wurtzite-type Al<sub>0.75</sub>Sc<sub>0.25</sub>N substituted with beryllium on 18.8% of the cation sites and compensating nitrogen vacancies on 6.25% of the nitrogen sites (zero stress, one Al<sub>27</sub>Sc<sub>12</sub>Be<sub>9</sub>N<sub>45</sub> special quasirandom structure (SQS)) was studied in DFT (LDA), where its static permittivity perpendicular to c (at fixed strain) equals 9.81 and its static permittivity along c (at fixed strain) equals 15.02.